diffusion of the As interstitial or interstitialcy along the Σ5 (310)[001] symmetric tilt grain boundary in diamond-cubic Si, charge 0 / HSE06 (remark: not checked against measurements) / defect segregation energy E_seg, referenced to the same defect in bulk silicon (negative if bound): -1.52 eV